DFT results

Crystal	Case	Method	Remark	Result
clean Si(001)-(2×1) apart from the reaction site	reaction SiH2* → SiH* + H* (decomposition of an adsorbed fragment; the group's H moves to a surface Si atom that is two bonds from its site) bridging the two atoms of one dimer (Si and Si), 2.36 nm² cell	rev-vdW-DF2//r2SCAN+rVV10	r2SCAN+rVV10 missed its lab check on barriers; the path was followed in a higher electronic state	activation barrier 1.02 eV; Ea,rev 0.85 eV
α-cristobalite SiO₂(101) with single silanols (one OH per surface Si) at 4.9 per nm²	reaction O-Hf(MeCp)2(OMe)* + H2S → O-Hf(MeCp)2(SH)* + MeOH (co-reactant's ligand exchange; following O-H* + Hf(MeCp)2Me(OMe) → O-Hf(MeCp)2(OMe)* + CH4; the grafted Hf is bonded to one O of the surface), 1.63 nm² cell	ωB97M-V//r2SCAN+rVV10	r2SCAN+rVV10 missed its lab check on barriers; a higher saddle may lie on the way	forward reaction barrier from the adsorbed state 1.23 eV; ETS relative to separated reactants 0.78 eV; reverse reaction barrier relative to the adsorbed product state 1.11 eV; overall barrier height, largest energy difference between any state and a later, higher one, counting desorption 1.23 eV